Simulation summary

AlGa$_{2}$As$_{3}$ (Cm, No. 8), neutral antisite gallium on the aluminum sublattice (Ga$_\text{Al}$), calculated in a cell of 36 atoms by HSE06@PBE -> computed widest gap near the Fermi level 1.587 eV, computed gap between filled and empty levels 1.587 eV